Calculated properties

Crystal & Case & Functional & Remark & Infrared band strength per cell for out-of-plane polarisation [km/mol] \\
\hline
(NH$_{2}$ + H)/AlN(10$\bar{1}$0) at full coverage (one NH$_{2}$ atop each surface Al, one H atop each surface N) & band of the N-H stretch of weakly hydrogen-bonded NH bonded to Al and Hf (one mode per cell) at the reacting site before the step N-H* + N-Hf(NH2)3* → (N)2Hf(NH2)2* + NH3 (earlier: HfCl4 binds at N-H and loses Cl as HCl, then NH3 replaces the grafted group's Cl with NH2, releasing HCl (three times)), 0.9 nm² cell & rev-vdW-DF2 & not checked against measurements & 2.9 \\
α-cristobalite SiO$_{2}$(101) surface with 4.9 single silanol groups per nm² & band of the Mo-Cl stretch of Cl bonded to Mo (mixed with the skeletal bend at Mo bonded to Cl and three O; one mode per cell) at the reacting site after the step O-SiMe3* + MoO2Cl2 → O-MoO2Cl* + SiMe3Cl (earlier: SiMe3(NMe2) binds at O-H and loses NMe2 as HNMe2), 1.6 nm² cell & rev-vdW-DF2 & not checked against measurements; the product may have lower forms; less sure, as it couples to atoms that were held & 22 \\
bare Ru(0001) & band of the skeletal bend at C bonded to O and W (mixed with the skeletal bend at W bonded to four C and four Ru; the higher in wavenumber of 2 such; 2 modes per cell) at the reacting site after the step W(CO)5* → W(CO)4* + CO* (earlier: W(CO)6 dissociates at its bond to CO), 1.0 nm² cell & PBEsol & not checked against measurements; the product may have lower forms & 3.4 \\
β-Si3N4(0001) with 6.0 NH2 and 6.0 NH per nm² & band of the antisymmetric Hf-N stretch of NH2 bonded to Hf (mixed with the rock of NH2 bonded to Hf; one mode per cell) at the reacting site after the step N-Hf(NH2)(NEtMe)2* + NH3 → N-Hf(NH2)2(NEtMe)* + HNEtMe (earlier: Hf(NEtMe)4 binds at N-H and loses NEtMe as HNEtMe, then NH3 replaces the grafted group's NEtMe with NH2, releasing HNEtMe), 1.5 nm² cell & PBEsol & not checked against measurements; the product may have lower forms; less sure, as it couples to atoms that were held & 0.3 \\
clean (111) surface of aluminum & band of the Al-Mo stretch of Mo bonded to four Al and four Cl (mixed with the motion of the slab's own bonds; Al-Cl stretch of Cl bonded to Al and Mo; one mode per cell) at the reacting site after the step MoCl5 → MoCl4* + Cl*, 1.1 nm² cell & r2SCAN+rVV10 & not checked against measurements; the product may have lower forms & 1.3 \\
hydroxylated ($\bar{1}$11) surface of monoclinic HfO$_{2}$ with 2.3 terminal OH/nm² and 2.3 bridging OH/nm² & band of the bend of OH bonded to two Hf (the 6th highest in wavenumber of 7 such; 2 modes per cell) at the reacting site before the step O-H* + O-Hf(OH)3* → (O)2Hf(OH)2* + H2O (earlier: HfCl4 binds at O-H and loses Cl as HCl, then H2O replaces the grafted group's Cl with OH, releasing HCl (three times)), 1.3 nm² cell & rev-vdW-DF2 & not checked against measurements & 68 \\
clean (111) surface of iridium & band of the C-C stretch of CH3 bonded to C (2 modes per cell) at the reacting site after the step ZnEt2 → ZnEt* + Et*, 1.0 nm² cell & rev-vdW-DF2 & not checked against measurements; the product may have lower forms & 7.1 \\
clean Si(001)-2×1 & band of the Ge-H stretch of GeH bonded to three Si (one mode per cell) at the reacting site after the step SnH4(g) → SnH3* + H* (at neighbouring atoms of two dimers in one row (bare Ge and bare Ge)), 2.4 nm² cell & PBEsol & not checked against measurements; the product may have lower forms & 15 \\
clean (110) surface of molybdenum & band of the antisymmetric Si-C stretch of CH3 bonded to Mo and Si (one mode per cell) at the reacting site after the step SiHMe3 → SiMe3* + H*, 1.1 nm² cell & rev-vdW-DF2 & not checked against measurements; the product may have lower forms & 0.0 \\
amorphous InGaZnO$_{4}$ slab bearing 6.9 OH per square nanometer of surface & band of the umbrella of CH3 bonded to C (one mode per cell) at the reacting site after the step O-H* + ZnEt2 → O-ZnEt* + C2H6, 1.2 nm² cell & r2SCAN+rVV10 & not checked against measurements; one small patch, and a learned potential made the glass; noisy force constants; the product may have lower forms & 2.3 \\
bare (0001) surface of α-Al$_{2}$O$_{3}$ & band of the Al-F stretch of F bonded to Al (one mode per cell) at the reacting site after the step MoF6 → MoF5* + F*, 1.4 nm² cell & rev-vdW-DF2 & not checked against measurements; the product may have lower forms & 87 \\
bare GaN(10-10) & band of the torsion of CH3 bonded to N (mixed with the skeletal bend at Ga bonded to four N; motion of the slab's own bonds; one mode per cell) at the reacting site after the step SiMe3(NMe2) → SiMe3* + NMe2*, 1.0 nm² cell & PBEsol & not checked against measurements; the product may have lower forms; less sure, as it couples to atoms that were held & 1.0 \\
clean (111) surface of copper & band of the Mo-O stretch of O bonded to Mo (one mode per cell) at the reacting site after the step MoOCl4 → MoOCl3* + Cl*, 0.9 nm² cell & rev-vdW-DF2 & not checked against measurements; the product may have lower forms & 22 \\